First-principles data

| Compound | Space group | Method | Remark | Bulk over shear modulus | Longitudinal sound speed [km/s] | Transverse sound speed [km/s] | Mean sound speed [km/s] | Debye temperature [K] | Minimum lattice thermal conductivity [W/(m K)] |
|---|---|---|---|---|---|---|---|---|---|
| MnNb4S8 | P63/mmc | r2SCAN | metallic, and in good metals electrons carry most of the heat | 1.38 | 5.31 | 3.22 | 3.56 | 399 | 0.93 |
| orthorhombic CoFe3 | Pmma, orthorhombic | r2SCAN | metallic, and in good metals electrons carry most of the heat | 1.96 | 6.35 | 3.50 | 3.90 | 515 | 1.5 |